Calculations on MgZn2Se3 (magnesium zinc selenide) (Cmc21) with PBEsol yield a calculated band gap of 1.73 eV. With MACE-MPA-0 (machine-learned potential), we obtain for the Mg-In-Sc-Ni compound Mg3InSc4Ni2 (Amm2) a G_VRH of 30.85 GPa, a VRH-averaged elastic modulus E of 78.51 GPa, a frequency of the highest optical mode at Γ in the computed cell of 236.5 cm^-1, a ν_H of 0.272, a longitudinal wave velocity of the polycrystalline aggregate of 4.973 km s⁻¹ and a v_t (polycrystal) of 2.781 km s⁻¹. With PET-OMat-S (machine-learned potential), we obtain for In4NPSb2 (I-4) a c44 of 34.66 GPa, a frequency of the highest optical mode at Γ in the computed cell of 441.4 cm^-1, a ν_H of 0.294, an empirical-model Hv of 3.820 GPa, a longitudinal wave velocity of the polycrystalline aggregate of 3.917 km s⁻¹ and a v_t (polycrystal) of 2.115 km s⁻¹. With r2SCAN+SOC, we obtain for In2Ga4As3Sb3 (P3m1) (remark: doubtful: it includes the strain energy of another functional's geometry) an enthalpy of formation of -0.31 eV atom⁻¹. With r2SCAN+rVV10, we obtain for Zr3S2Te4 (P3m1) an electronic density of states near the Fermi level (within about 0.2 eV) of 0.156 states/eV per atom, a G_VRH of 20.17 GPa, a VRH-averaged elastic modulus E of 49.34 GPa, a c11 of 90.80 GPa, a c12 of 19.73 GPa and a c13 of 10.41 GPa. With r2SCAN, we obtain for Re3Si4 (rhenium silicide) (I4/mmm) (P = 16 GPa) a lowest zone-center optical phonon frequency (negative if imaginary) of 80.87 cm^-1. With r2SCAN, we obtain for BaAgAuGa2 (Imm2) an electron-phonon coupling constant λ of 0.496 and an average distance an electron travels between collisions at 300 K of 7.059 nm. Calculations on MgCdGe4 (magnesium cadmium germanide) (P2/m) with mBEEF (remark: doubtful: it includes the strain energy of another functional's geometry) yield a ΔE_mix vs. R-3m MgGe2 and R-3m CdGe2 of 9.097 meV/atom.